Iridium-193 Mössbauer spectra of tetragonal LaIr4Si2 (No. 136) was studied in r2SCAN, where its Mössbauer quadrupole splitting of iridium equals -1.92 mm/s, its Ir-site Vzz equals -12.4 ×10²¹ V/m² and its Ir-site field-gradient asymmetry parameter equals 0.23.
Within r²SCAN+rVV10 and r²SCAN, orthorhombic Ag2CdSnSe2S2 (No. 42) is found to have a hole effective mass including the polaron correction of 0.45 m_e.
Within r2SCAN, Ca4Pu3ZrN8 (R-3m) is found to have an opposite-spin valence band edge below the VBM of 1.25 eV and a CBM offset between the two spin channels of 0.29 eV.
Within r²SCAN with HSE06 band edges, interstitial W in monoclinic Ba2WO3F4 (No. 9) (remark: further charges may be stable) is found to have a transition level (6+/5+) above Ev of 2.00 eV, a transition level (6+/5+) below Ec of 3.30 eV, a transition level (5+/4+) above Ev of 3.00 eV, a transition level (5+/4+) below Ec of 2.30 eV, a transition level (4+/3+) above Ev of 3.32 eV and a transition level (4+/3+) below Ec of 1.97 eV.
Within r2SCAN, iridium-193 Mössbauer spectra of hexagonal Mg2IrGa (No. 194) is found to have a Mössbauer quadrupole splitting of iridium of -0.55 mm/s, an Ir-site Vzz of -3.56 ×10²¹ V/m² and an Ir-site field-gradient asymmetry parameter of 0.00.
Lu2SiO5(11-1) (C2/c)/InSb(111)A (F-43m) was studied in r²SCAN+rVV10, where its potential step due to the interface dipole equals -1.02 eV.
Electrons as charge carriers in monoclinic Nb2P4O15 (No. 4) was studied in r²SCAN + spin-orbit coupling (remark: The electrons are so heavy that they may hop rather than move in bands, which the calculation assumes), where its S at carrier concentration 1e+21 cm⁻³ and T = 300 K equals -76 uV/K.
Within r2SCAN, trigonal MgIrTlH6 (No. 149) is found to have a modulus of the iridium nuclear quadrupole coupling e²Qq/h of 110 MHz and a highest zero-field quadrupole resonance frequency of the Ir nuclei of 54.8 MHz.
Ruddlesden-Popper Sr2IrO4 was studied in r2SCAN, where its modulus of the iridium nuclear quadrupole coupling e²Qq/h equals 123 MHz and its highest zero-field quadrupole resonance frequency of the Ir nuclei equals 61.3 MHz.
cubic MgNbCoIr (No. 216) was studied in r²SCAN + spin-orbit coupling, where its magnetocrystalline anisotropy K equals 0.82 MJ/m³ and its magnetocrystalline anisotropy (MCA) equals 0.31 meV per magnetic atom.
NiMn2Se4 (C2/m) was studied in r²SCAN + spin-orbit coupling, where its orbital magnetic moment of nickel with spins along [104] equals 0.072 μB, its orbital magnetic moment of manganese with spins along [104] equals 0.024 μB, its orbital moment μL of Ni for spins parallel to [1 0 −0.09] equals 0.072 μB and its orbital moment μL of Mn for spins parallel to [1 0 −0.09] equals 0.022 μB.
Within r²SCAN+rVV10, monoclinic Cs2HgIBr3 (No. 11) is found to have a Hg-site Vzz of -7.89 ×10²¹ V/m², a Hg-site field-gradient asymmetry parameter of 0.38, a modulus of the mercury nuclear quadrupole coupling e²Qq/h of 73.9 MHz and a highest zero-field quadrupole resonance frequency of the Hg nuclei of 37.8 MHz.